compound; system; method; remark; result
Mo/N-terminated β-Mo₂N(001) with adsorbed MoO(NH); -; rev-vdW-DF2; this method missed its lab check; reaction energy to form it from solid molybdenum and gaseous NH₃, H₂O and H₂ -1.41 eV
interstitial H near the interfaces of HfO₂ over SiO₂ on Si(110); 2.7 Å into the amorphous SiO2 from interface 3, the second interface of SiO2 with HfO2, bonded to 1 O at charge +1, bonded to 1 Hf at charge -1, Fermi level at the VBM of Si, against H2 molecules; HSE06; "one site in one model; not checked against measurements"; E_form(q = 0) 2.28 eV
surface-bound SiH₂SiH₂ on silicon-terminated tetragonal MoSi₂(112); -; r²SCAN+rVV10//rev-vdW-DF2; "the same calculation in rev-vdW-DF2 missed its lab check; some starts fell apart, so it may be short-lived"; formation energy relative to SiH₄(g) and H₂(g) -1.10 eV
O-vacancy defect in a-In-Ga-Zn-O of metal composition In:Ga:Zn = 1:1:2 (atomic); mean over sites, Fermi level at the conduction band minimum, against ½O2; HSE06; "a learned potential made the glass; not checked against measurements"; E_form, charge state +2 3.62 eV
CH₃CH on Si-terminated Mo₃Si(110); -; r²SCAN+rVV10//rev-vdW-DF2; the same calculation in rev-vdW-DF2 missed its lab check; formation energy relative to CH₄(g) and H₂(g) 1.66 eV
an interstitial N2 molecule in amorphous In-Ga-Zn oxide (In:Ga:Zn = 4:1:1); at a site beside a void where it rests at charge 0 as an N2 molecule, with N bonded to In at 2.41 Å, and N bonded to no metal, Fermi level at the conduction band minimum, against N2 gas; HSE06; "a learned potential made the glass; not checked against measurements; without dispersion; one site in one model"; E_form, charge state 0 1.03 eV
COOH adsorbed on Mo(110) precovered with 6.2 O per nm²; 1.12 nm² cell; optB88-vdW//rev-vdW-DF2; the same calculation in rev-vdW-DF2 missed its lab check on clean surfaces; "formation energy relative to H₂O(g), CH₄(g) and H₂(g) 0.75 eV; adsorption energy difference from the bare surface (positive if weaker) 0.23 eV"
cyclo[C(CCH3)CCHCHCH] adsorbed on Si-terminated NiSi2(111); -; rev-vdW-DF2; this method missed its lab check; formation energy relative to CH₄(g) and H₂(g) 7.66 eV
Al(Me-amd) adsorbed on Ru(10-15); Me-amd: N,N'-dimethylacetamidinate; RPBE//rev-vdW-DF2; the same calculation in rev-vdW-DF2 missed its lab check; reaction energy to form it from solid aluminum and gaseous CH₄, NH₃ and H₂ 2.73 eV
N on O's site in amorphous In-Ga-Zn oxide (In:Ga:Zn = 3:2:1); at an O site originally bonded to Ga at 1.86 Å, Ga at 1.95 Å, In at 2.15 Å, Fermi level at the conduction band minimum, against ½N2 and ½O2; HISS; "a learned potential made the glass; not checked against measurements, and a related check on crystals missed; a single hole may be bound too weakly; one site in one model"; E_form, charge state 0 4.40 eV
SiF₂CH₃ on Ni/Si-terminated NiSi(111); -; optB88-vdW//rev-vdW-DF2; the same calculation in rev-vdW-DF2 missed its lab check; ΔE_form (ref. CH₄(g), SiH₄(g), HF(g), H₂(g)) -3.43 eV
TaNI₂/ε-TaN(101̄1) (N-terminated surface); -; rev-vdW-DF2; "this method missed its lab check; some starts fell apart, so it may be short-lived"; reaction energy to form it from solid tantalum and gaseous HI, NH₃ and H₂ -5.54 eV